First-principles data

revPBE+D3(BJ) gives orthorhombic zinc tin nitride (space group Pna2$_{1}$, orthorhombic) a volume of 13.7 Å³/atom.